{"formula": "Co2Pd3Ni", "sg": "C2/m", "xc": "MACE-MPA-0 (machine-learned potential)", "E_f [eV per atom]": 0.06}
{"formula": "Na2WF6", "sg": "Immm", "xc": "r2SCAN", "E_f [eV per atom]": -2.70}
{"formula": "Mn4Fe5Si3", "sg": "Imm2", "xc": "PBEsol", "E_f [eV per atom]": -0.35}
{"formula": "Be12Ti", "sg": "I4/mmm", "xc": "r2SCAN", "E_f [eV per atom]": -0.16}